Ba3Ir2Zn (P21/c) by r²SCAN => number of electrons in occupied 5p states per Ba atom 6.0, occupied Ba 5p band center relative to the Fermi level -13.83 eV, number of electrons in occupied 5d states per Ir atom 8.6, occupied Ir 5d band center relative to the Fermi level -2.02 eV, number of electrons in occupied 3d states per Zn atom 10, occupied Zn 3d band center relative to the Fermi level -7.09 eV
MnNi14Ga (Amm2) by r²SCAN => number of electrons in occupied 4p states per Ga atom 2.8, occupied Ga 4p band center relative to the Fermi level -4.50 eV
Li₂MgHfO₄ (lithium magnesium hafnium oxide) (I4̄m2) by r²SCAN => number of electrons in occupied 5d states per Hf atom 1.8, band center ε_5d − E_VBM of occupied Hf states -3.42 eV, number of electrons in occupied 2p states per O atom 5.2, band center ε_2p − E_VBM of occupied O states -2.12 eV
Ti₄GaGe₇ (titanium gallium germanide) (I4̄m2) by r²SCAN => number of electrons in occupied 4s states per Ge atom 1.4, occupied Ge 4s band center relative to the Fermi level -8.96 eV, number of electrons in occupied 4p states per Ge atom 2.8, occupied Ge 4p band center relative to the Fermi level -3.93 eV
gamma-CaP2O6 (Cc) by r²SCAN => number of electrons in occupied 3p states per P atom 1.1, band center ε_3p − E_VBM of occupied P states -5.32 eV, number of electrons in occupied 2p states per O atom 5.1, band center ε_2p − E_VBM of occupied O states -2.55 eV
Li₄MnRhO₆ (lithium manganese rhodium oxide) (C2) by r2SCAN+U => number of electrons in occupied 3d states per Mn atom 4.8, band center ε_3d − E_VBM of occupied Mn states -4.57 eV, number of electrons in occupied 4d states per Rh atom 7.0, band center ε_4d − E_VBM of occupied Rh states -3.44 eV, number of electrons in occupied 2p states per O atom 5.1, band center ε_2p − E_VBM of occupied O states -3.48 eV
C₁₆H₁₅Cl₂NO₂S (P1̄) by r2SCAN+rVV10 => number of electrons in occupied 2p states per N atom 3.6, band center ε_2p − E_VBM of occupied N states -4.84 eV, number of electrons in occupied 3p states per S atom 1.6, band center ε_3p − E_VBM of occupied S states -7.22 eV, number of electrons in occupied 3p states per Cl atom 5.0, band center ε_3p − E_VBM of occupied Cl states -2.98 eV
BaCaBiH (barium calcium bismuth hydride) (P4/nmm) by r2SCAN+rVV10 => number of electrons in occupied 1s states per H atom 1.6, band center ε_1s − E_VBM of occupied H states -1.80 eV
V₄WS₈ (vanadium tungsten sulfide) (P6₃/mmc) by r²SCAN => number of electrons in occupied 5d states per W atom 4.8, occupied W 5d band center relative to the Fermi level -3.98 eV, number of electrons in occupied 3d states per V atom 3.9, occupied V 3d band center relative to the Fermi level -2.74 eV, number of electrons in occupied 3p states per S atom 4.5, occupied S 3p band center relative to the Fermi level -4.50 eV
HfRu2Zn (P4/mmm) by r²SCAN => number of electrons in occupied 5d states per Hf atom 3.0, occupied Hf 5d band center relative to the Fermi level -2.87 eV, number of electrons in occupied 4d states per Ru atom 7.6, occupied Ru 4d band center relative to the Fermi level -2.14 eV, number of electrons in occupied 3d states per Zn atom 9.9, occupied Zn 3d band center relative to the Fermi level -6.85 eV
Hf₆InSn intermetallic (P4/mmm) by r²SCAN => number of electrons in occupied 5d states per Hf atom 3.1, occupied Hf 5d band center relative to the Fermi level -1.71 eV, number of electrons in occupied 5s states per In atom 1.0, occupied In 5s band center relative to the Fermi level -6.57 eV, number of electrons in occupied 5p states per In atom 2.5, occupied In 5p band center relative to the Fermi level -2.74 eV
NaRh₂O₄ (sodium rhodium oxide) (Pnma) by r²SCAN => number of electrons in occupied 4d states per Rh atom 7.2, occupied Rh 4d band center relative to the Fermi level -3.08 eV, number of electrons in occupied 2p states per O atom 4.9, occupied O 2p band center relative to the Fermi level -4.55 eV
La2RhP (Amm2) by r²SCAN => number of electrons in occupied 5d states per La atom 2.0, occupied La 5d band center relative to the Fermi level -2.28 eV, number of electrons in occupied 4f states per La atom 0.2, occupied La 4f band center relative to the Fermi level -1.64 eV, number of electrons in occupied 4d states per Rh atom 8.4, occupied Rh 4d band center relative to the Fermi level -2.04 eV
Hf₆RuIn₂ intermetallic (P6̄2m) by r²SCAN => number of electrons in occupied 5p states per In atom 2.5, occupied In 5p band center relative to the Fermi level -2.48 eV
CsNpWO₆ (cesium neptunium tungsten oxide) (Imma) by r2SCAN+U => number of electrons in occupied 5d states per W atom 2.9, band center ε_5d − E_VBM of occupied W states -5.02 eV, number of electrons in occupied 2p states per O atom 4.7, band center ε_2p − E_VBM of occupied O states -3.09 eV
Ti4Nb2In3N3 (C2/c) by r²SCAN => number of electrons in occupied 5p states per In atom 2.2, occupied In 5p band center relative to the Fermi level -3.42 eV, number of electrons in occupied 2p states per N atom 4.1, occupied N 2p band center relative to the Fermi level -5.98 eV
Zn2PaI8 (C2/m) by r2SCAN+rVV10 => number of electrons in occupied 3d states per Zn atom 10, band center ε_3d − E_VBM of occupied Zn states -7.68 eV, number of electrons in occupied 6d states per Pa atom 2.4, number of electrons in occupied 5f states per Pa atom 1.9, band center ε_5f − E_VBM of occupied Pa states -0.88 eV, number of electrons in occupied 5p states per I atom 5.3
NaO₅SiTa (C2/c) by r²SCAN => number of electrons in occupied 5d states per Ta atom 2.3, band center ε_5d − E_VBM of occupied Ta states -3.62 eV, number of electrons in occupied 3p states per Si atom 0.9, band center ε_3p − E_VBM of occupied Si states -3.94 eV, number of electrons in occupied 2p states per O atom 5.1, band center ε_2p − E_VBM of occupied O states -2.22 eV
MgZrSn (P4/nmm) by r²SCAN => number of electrons in occupied 4d states per Zr atom 3.3, occupied Zr 4d band center relative to the Fermi level -1.73 eV, number of electrons in occupied 5s states per Sn atom 1.4, occupied Sn 5s band center relative to the Fermi level -8.11 eV, number of electrons in occupied 5p states per Sn atom 3.4, occupied Sn 5p band center relative to the Fermi level -2.94 eV
C10H14O2 (P21) by r2SCAN+rVV10 => number of electrons in occupied 2p states per C atom 2.9, band center ε_2p − E_VBM of occupied C states -4.73 eV, number of electrons in occupied 1s states per H atom 0.7, band center ε_1s − E_VBM of occupied H states -5.47 eV, number of electrons in occupied 2p states per O atom 4.7, band center ε_2p − E_VBM of occupied O states -4.67 eV
FrGdW₂O₈ (francium gadolinium tungsten oxide) (C2/c) by r2SCAN+U => number of electrons in occupied 2p states per O atom 4.9, band center ε_2p − E_VBM of occupied O states -2.12 eV
KHgCrF₆ (potassium mercury chromium fluoride) (P3̄1c) by r2SCAN+U => number of electrons in occupied 3p states per K atom 6.0, band center ε_3p − E_VBM of occupied K states -10.93 eV, number of electrons in occupied 5d states per Hg atom 9.9, band center ε_5d − E_VBM of occupied Hg states -4.81 eV, number of electrons in occupied 3d states per Cr atom 3.8, band center ε_3d − E_VBM of occupied Cr states -1.90 eV
ordered EuGe₀.₇₅Si₀.₂₅ (Pmm2) by r²SCAN => number of electrons in occupied 4p states per Ge atom 2.8, occupied Ge 4p band center relative to the Fermi level -2.33 eV, number of electrons in occupied 3p states per Si atom 2.8, occupied Si 3p band center relative to the Fermi level -2.31 eV
Th₂RuB₁₀ (thorium ruthenium boride) (Pbam) by r²SCAN => number of electrons in occupied 6d states per Th atom 2.2, occupied Th 6d band center relative to the Fermi level -4.30 eV, number of electrons in occupied 5f states per Th atom 0.7, occupied Th 5f band center relative to the Fermi level -2.45 eV, number of electrons in occupied 4d states per Ru atom 7.0, occupied Ru 4d band center relative to the Fermi level -3.16 eV
ScZr2N3 (Immm) by r²SCAN => number of electrons in occupied 3d states per Sc atom 1.5, occupied Sc 3d band center relative to the Fermi level -4.14 eV, number of electrons in occupied 4d states per Zr atom 2.4, occupied Zr 4d band center relative to the Fermi level -4.31 eV, number of electrons in occupied 2p states per N atom 4.2, occupied N 2p band center relative to the Fermi level -4.94 eV
ordered W₅Ge₀.₅Si₂.₅ (I422) by r²SCAN => number of electrons in occupied 3p states per Si atom 2.8, occupied Si 3p band center relative to the Fermi level -5.14 eV
Ti₃Zn₂Ga intermetallic (Cmmm) by r²SCAN => number of electrons in occupied 3d states per Ti atom 3.1, occupied Ti 3d band center relative to the Fermi level -1.65 eV, number of electrons in occupied 3d states per Zn atom 9.9, occupied Zn 3d band center relative to the Fermi level -7.35 eV, number of electrons in occupied 4s states per Ga atom 1.3, occupied Ga 4s band center relative to the Fermi level -6.99 eV
CeMn₂SnO₆ (cerium manganese tin oxide) (R3) by r2SCAN+U => number of electrons in occupied 5d states per Ce atom 1.5, band center ε_5d − E_VBM of occupied Ce states -4.13 eV, number of electrons in occupied 4f states per Ce atom 0.9, band center ε_4f − E_VBM of occupied Ce states -2.22 eV, number of electrons in occupied 3d states per Mn atom 5.2, band center ε_3d − E_VBM of occupied Mn states -2.40 eV
Ca₂BiTaO₆ (calcium bismuth tantalum oxide) (Cmc2₁) by r²SCAN => number of electrons in occupied 6s states per Bi atom 1.7, band center ε_6s − E_VBM of occupied Bi states -7.94 eV, number of electrons in occupied 6p states per Bi atom 1.4, band center ε_6p − E_VBM of occupied Bi states -3.14 eV, number of electrons in occupied 5d states per Ta atom 2.6, band center ε_5d − E_VBM of occupied Ta states -3.68 eV
Br₆PaSe₄ (P1̄) by r2SCAN+rVV10 => number of electrons in occupied 6d states per Pa atom 2.6, number of electrons in occupied 5f states per Pa atom 1.6, band center ε_5f − E_VBM of occupied Pa states -2.73 eV, number of electrons in occupied 4p states per Se atom 3.9, number of electrons in occupied 4p states per Br atom 5.2, band center ε_4p − E_VBM of occupied Br states -3.09 eV
BaMgAl intermetallic (C2/m) by r²SCAN => number of electrons in occupied 5p states per Ba atom 6.0, occupied Ba 5p band center relative to the Fermi level -14.05 eV, number of electrons in occupied 3p states per Al atom 3.1, occupied Al 3p band center relative to the Fermi level -1.77 eV
Sc2C (Fd-3m) by r²SCAN => number of electrons in occupied 3d states per Sc atom 1.7, occupied Sc 3d band center relative to the Fermi level -1.75 eV, number of electrons in occupied 2p states per C atom 3.5, occupied C 2p band center relative to the Fermi level -2.24 eV